Calculated properties

## In3RhS6 (space group Fdd2)
rev-vdW-DF2 results
ρ$_{calc}$: 4.90 g/cm3
formation energy ΔE$_{cp}$ relative to the most competing phases: 62 meV per atom